{"compound": "monoclinic CuV5O12", "space_group": "C2, no. 5", "method": "r²SCAN+U", "D_calc [g/cm³]": 3.53, "E_hull (compound itself excluded from the hull) [meV/atom]": 22}
{"compound": "hexagonal AlB2", "space_group": "P6/mmm, no. 191", "method": "r²SCAN+rVV10", "D_calc [g/cm³]": 3.19, "E_hull (compound itself excluded from the hull) [meV/atom]": 16, "cohesive energy per atom [eV/atom]": 5.50, "N(EF) [per eV per atom]": 0.12, "lab value": "density 3.19 g/cm³ (hexagonal, X-ray)"}
{"compound": "cubic Sc3SbTe3", "space_group": "Pm-3m, no. 221", "method": "r2SCAN", "D_calc [g/cm³]": 5.34, "E_hull (compound itself excluded from the hull) [meV/atom]": 110, "cohesive energy per atom [eV/atom]": 4.30, "N(EF) [per eV per atom]": 0.20}
{"compound": "orthorhombic CaZrO3", "space_group": "Pnma", "method": "r2SCAN", "D_calc [g/cm³]": 4.62, "E_hull (compound itself excluded from the hull) [meV/atom]": -20, "cohesive energy per atom [eV/atom]": 6.84, "lab value": "density 4.621 g/cm³ (perovskite type, X-ray cell volume)"}
{"compound": "triclinic Te3SeO8", "space_group": "P-1, no. 2", "method": "r²SCAN+rVV10", "D_calc [g/cm³]": 5.60, "E_hull (compound itself excluded from the hull) [meV/atom]": -6, "cohesive energy per atom [eV/atom]": 3.79}
{"compound": "orthorhombic Sr3PuN4", "space_group": "Fmm2, no. 42", "method": "r2SCAN", "D_calc [g/cm³]": 6.68, "E_hull (compound itself excluded from the hull) [meV/atom]": 3, "cohesive energy per atom [eV/atom]": 4.51}
{"compound": "monoclinic RbMo3Cl7", "space_group": "C2/c, no. 15", "method": "r²SCAN+U+rVV10", "D_calc [g/cm³]": 3.52, "E_hull (compound itself excluded from the hull) [meV/atom]": 274}
{"compound": "monoclinic Sr5Hg2", "space_group": "C2/c, no. 15", "method": "PBEsol", "D_calc [g/cm³]": 4.89, "E_hull (compound itself excluded from the hull) [meV/atom]": 13, "N(EF) [per eV per atom]": 1.37}
{"compound": "trigonal Sc2Hf3N4", "space_group": "P-3m1, no. 164", "method": "r2SCAN", "D_calc [g/cm³]": 9.84, "E_hull (compound itself excluded from the hull) [meV/atom]": 11, "cohesive energy per atom [eV/atom]": 7.03, "N(EF) [per eV per atom]": 0.34}
{"compound": "tetragonal Sc3SiC", "space_group": "P4/mbm, no. 127", "method": "r2SCAN", "D_calc [g/cm³]": 3.37, "E_hull (compound itself excluded from the hull) [meV/atom]": -44, "cohesive energy per atom [eV/atom]": 5.65, "N(EF) [per eV per atom]": 0.50}
{"compound": "tetragonal ZrCo4B4", "space_group": "P4_2/n, no. 86", "method": "r2SCAN", "D_calc [g/cm³]": 7.41, "E_hull (compound itself excluded from the hull) [meV/atom]": 31, "cohesive energy per atom [eV/atom]": 5.94, "N(EF) [per eV per atom]": 0.22}
{"compound": "Zn2GeSe4", "space_group": "I-42m", "method": "r2SCAN", "D_calc [g/cm³]": 5.02, "E_hull (compound itself excluded from the hull) [meV/atom]": 9}
{"compound": "Nb3C2", "space_group": "Fddd", "method": "r²SCAN+rVV10", "D_calc [g/cm³]": 7.71, "E_hull (compound itself excluded from the hull) [meV/atom]": 20, "cohesive energy per atom [eV/atom]": 7.80, "N(EF) [per eV per atom]": 0.54}
{"compound": "olivine-type Ca2SiS4", "method": "r2SCAN", "D_calc [g/cm³]": 2.28, "E_hull (compound itself excluded from the hull) [meV/atom]": -41, "cohesive energy per atom [eV/atom]": 4.71}
{"compound": "tetragonal ordered Cd0.8Zn0.2Te", "space_group": "I-4, no. 82", "method": "r2SCAN", "D_calc [g/cm³]": 5.68, "E_hull (compound itself excluded from the hull) [meV/atom]": 3, "cohesive energy per atom [eV/atom]": 2.28}
{"compound": "trirutile CoSb2O6", "method": "r2SCAN", "D_calc [g/cm³]": 6.53, "E_hull (compound itself excluded from the hull) [meV/atom]": -67, "cohesive energy per atom [eV/atom]": 4.50}
{"compound": "tetragonal Zn2GeS4", "space_group": "I-42m, no. 121", "method": "r2SCAN", "D_calc [g/cm³]": 3.70, "E_hull (compound itself excluded from the hull) [meV/atom]": 7, "cohesive energy per atom [eV/atom]": 3.37}
{"compound": "Gd3ScO6", "space_group": "Cmc21", "method": "r2SCAN", "D_calc [g/cm³]": 7.24, "E_hull (compound itself excluded from the hull) [meV/atom]": 58, "cohesive energy per atom [eV/atom]": 7.01}
{"compound": "monoclinic Pt2SnBi3", "space_group": "P2_1, no. 4", "method": "r²SCAN+rVV10", "D_calc [g/cm³]": 12.67, "E_hull (compound itself excluded from the hull) [meV/atom]": 59, "cohesive energy per atom [eV/atom]": 4.18, "N(EF) [per eV per atom]": 0.50}
{"compound": "orthorhombic Sr2RhO3", "space_group": "Immm, no. 71", "method": "r²SCAN+rVV10", "D_calc [g/cm³]": 6.09, "E_hull (compound itself excluded from the hull) [meV/atom]": 19, "cohesive energy per atom [eV/atom]": 5.37}
{"compound": "orthorhombic LuNiSn4", "space_group": "Cmmm, no. 65", "method": "r2SCAN", "D_calc [g/cm³]": 8.67, "E_hull (compound itself excluded from the hull) [meV/atom]": 68, "cohesive energy per atom [eV/atom]": 3.94, "N(EF) [per eV per atom]": 0.37}
{"compound": "monoclinic Pb3MoO6", "space_group": "C2/c, no. 15", "method": "r²SCAN+rVV10", "D_calc [g/cm³]": 8.09, "E_hull (compound itself excluded from the hull) [meV/atom]": 24, "cohesive energy per atom [eV/atom]": 4.93}
{"compound": "hexagonal Ca3N", "space_group": "P6_3/mcm, no. 193", "method": "PBEsol", "D_calc [g/cm³]": 1.96, "E_hull (compound itself excluded from the hull) [meV/atom]": 18, "N(EF) [per eV per atom]": 0.53}
{"compound": "monoclinic Y2PdGa", "space_group": "P2_1/m, no. 11", "method": "r2SCAN", "D_calc [g/cm³]": 6.37, "E_hull (compound itself excluded from the hull) [meV/atom]": 44, "cohesive energy per atom [eV/atom]": 4.60, "N(EF) [per eV per atom]": 0.64}
{"compound": "NaLaZr2O6", "space_group": "Imm2", "method": "r²SCAN+rVV10", "D_calc [g/cm³]": 5.45, "E_hull (compound itself excluded from the hull) [meV/atom]": 44, "cohesive energy per atom [eV/atom]": 6.94}
{"compound": "cubic MgAg2In", "space_group": "Fm-3m, no. 225", "method": "r2SCAN", "D_calc [g/cm³]": 7.87, "E_hull (compound itself excluded from the hull) [meV/atom]": -9, "cohesive energy per atom [eV/atom]": 2.62, "N(EF) [per eV per atom]": 0.20}
{"compound": "δ-Y2S3", "method": "r2SCAN", "D_calc [g/cm³]": 3.80, "E_hull (compound itself excluded from the hull) [meV/atom]": 9, "cohesive energy per atom [eV/atom]": 5.82, "lab value": "density 3.87 g/cm³ (δ), cohesive energy 5.91 eV per atom (heats of formation)"}
{"compound": "orthorhombic Ba2Sr3Pd", "space_group": "Immm, no. 71", "method": "r2SCAN", "D_calc [g/cm³]": 3.49, "cohesive energy per atom [eV/atom]": 2.48}
{"compound": "tetragonal Zn2SiTe4", "space_group": "I-42m, no. 121", "method": "vdW-DF3-opt2", "D_calc [g/cm³]": 5.29, "E_hull (compound itself excluded from the hull) [meV/atom]": 14}
{"compound": "ZrTe5", "space_group": "Cmcm", "method": "vdW-DF3-opt2", "D_calc [g/cm³]": 6.07, "E_hull (compound itself excluded from the hull) [meV/atom]": -2, "N(EF) [per eV per atom]": 0.06, "lab value": "density 6.102 g/cm³ (X-ray lattice constants)"}
{"compound": "Zr3SiO8", "space_group": "I-42m", "method": "r2SCAN", "D_calc [g/cm³]": 5.53, "E_hull (compound itself excluded from the hull) [meV/atom]": 47, "cohesive energy per atom [eV/atom]": 7.24}
{"compound": "orthorhombic CaMg14FeO16", "space_group": "Pmmm, no. 47", "method": "r²SCAN+U", "D_calc [g/cm³]": 3.70, "E_hull (compound itself excluded from the hull) [meV/atom]": 42}